Calculated properties

Mn2 Na14 O9 [P-3] was studied in r²SCAN+U, where its rms displacement at 298 K (Na, c) equals 0.109 Å, its rms displacement at 298 K (Na, perpendicular to c) equals 0.109 Å, its rms displacement at 298 K (Mn, c) equals 0.089 Å, its rms displacement at 298 K (Mn, perpendicular to c) equals 0.085 Å, its rms displacement at 298 K (O, c) equals 0.094 Å and its rms displacement at 298 K (O, perpendicular to c) equals 0.094 Å.
Within r²SCAN, La4 O12 Zr3 [P1] (remark: signs depend on the cell's orientation) is found to have a piezoelectric stress coefficient (e11) of 0.92 C/m², a piezoelectric stress coefficient (e12) of 0.65 C/m², a piezoelectric stress coefficient (e13) of 1.36 C/m², a piezoelectric stress coefficient (e14) of -0.18 C/m², a piezoelectric stress coefficient (e15) of -0.77 C/m² and a piezoelectric stress coefficient (e16) of 0.01 C/m².